compound & symmetry & theory & mean Sc Bader volume [Å^3] & mean Ni Bader volume [Å^3] & mean Al Bader volume [Å^3] & mean C Bader volume [Å^3] \\
\hline
Sc₃NiAl₂C & #227 & r²SCAN & 11.2 & 24.5 & 16.4 & 19.4 \\